Simulation summary

compound & space group & system & method & remark & result \\
\hline
SnGe$_4$SSe$_4$ & R3m & -1% uniaxial strain along [0001] & r2SCAN & - & energy relative to the unstrained cell 0.106 meV/atom; uniaxial stress, positive in tension -0.148 GPa \\
Ta3Mo5 & Cmmm & - & LDA & - & calculated band gap 0.00 eV \\
ordered GeS$_{1.5}$Se$_{0.5}$ & Pm & - & r2SCAN+rVV10 & without LO-TO splitting & top optical phonon 380 cm-1 \\
RuAlCl6 & R-3m & -1% uniaxial strain along [0001] & HSE06 & not the ground state & calculated band gap 2.20 eV \\
CoPtGe$_2$Si$_2$ & R$\bar{3}$m & - & PBEsol & without LO-TO splitting & top optical phonon 317 cm-1 \\
Mo$_2$C (molybdenum hemicarbide) & P$\bar{3}$1m & - & HSE06 & - & density of states within about 0.2 eV of the Fermi level 0.502 states/eV per atom \\
Sc4Zr2Bi2ON & I4/mmm & - & rMS-RPBEl & - & density of states within about 0.2 eV of the Fermi level 0.788 states/eV per atom \\
Ga$_4$Al$_3$P$_3$Sb$_4$ & R3m & - & SevenNet-l3i5 (machine-learned potential) & without LO-TO splitting & top optical phonon 391 cm-1 \\
CoNi$_2$Ag & R$\bar{3}$m & - & PBEsol & - & elastic constant C12 142.7 GPa; elastic constant C13 108.7 GPa; elastic constant C33 316.2 GPa; elastic constant C44 57.07 GPa; largest spin moment on one atom 1.795 μB; Poisson's ratio (Hill average) 0.328 \\
MgLa2FeS6 & R-3 & - & PBEsol+DMFT & - & largest lasting moment of a d shell in the paramagnet 2.186 μB; largest instantaneous moment of a d shell 2.520 μB \\
chalcopyrite beryllium silicon nitride & - & +1.5% biaxial strain in the (100) plane & HSE06 & - & calculated smallest direct gap 4.894 eV \\
SrY$_2$Al$_9$ & R$\bar{3}$m & - & TM & - & volume 19.8 Å³/atom \\
TiNH & F$\bar{4}$3m & on the lattice of ZrNH & rSCAN & - & calculated band gap 0.66 eV \\
Nb6VAl & Cmmm & - & r2SCAN & - & phonon-limited resistivity at 300 K 75.6 μΩ cm \\
EuInAlGe2 & P3m1 & - & PBEsol & without LO-TO splitting & top optical phonon 261 cm-1 \\
Sn5Se3Te2 & C2/m & - & r2SCAN+rVV10 & - & volume 28.7 Å³/atom \\
MgNiTh$_2$N$_4$ & Pmm2 & +4.5% shear strain between [001] and [100] & r2SCAN & without LO-TO splitting & top optical phonon 602 cm-1 \\
Sr$_3$Zn & P4/mmm & - & PET-MAD-S 1.6 (machine-learned potential) & - & volume 41.8 Å³/atom \\
CsCd$_4$P$_2$As & P4/mmm & - & optB88-vdW & - & volume 27.0 Å³/atom \\
BaPdZn$_2$ & R$\bar{3}$m & - & HSE06 & - & volume 24.8 Å³/atom \\
Li$_2$PdAl & F$\bar{4}$3m & on the lattice of Li2AgAl & BLYP & - & density of states within about 0.2 eV of the Fermi level 0.419 states/eV per atom; mean Fermi velocity 7.779 10⁵ m/s; Drude plasma energy (mean over directions) 6.681 eV; resistivity times mean free path, ρλ (mean over directions) 9.367 10⁻¹⁶ Ω m² \\
SrScS2Cl & C2/m & - & PBEsol & - & mean electron mass 0.66 m_e \\
NaCl-type boron monoarsenide & - & - & r2SCAN & - & energy of formation 0.92 eV/atom \\
Sc$_4$Ga$_3$Si$_5$ & Cm & - & PET-OMAD-S (machine-learned potential) & - & shear modulus (Hill average) 48.45 GPa; Young's modulus (Hill average) 121.7 GPa; highest zone-centre vibration of the computed cell 345.6 cm⁻¹; energy of mixing from ScSi2 and ScGa2 in the Cmcm structure 36.37 meV/atom; Poisson's ratio (Hill average) 0.256; longitudinal speed of sound in a polycrystal 5.817 km/s \\